Computed values

DFT-r2SCAN gives Sr2MnGeO6 (Fm-3m) a maximum on-site magnetic moment of 2.45 μB, a Js of 0.00 T and a ferromagnetic stabilization energy relative to the lowest competing magnetic order of -18 meV per magnetic atom.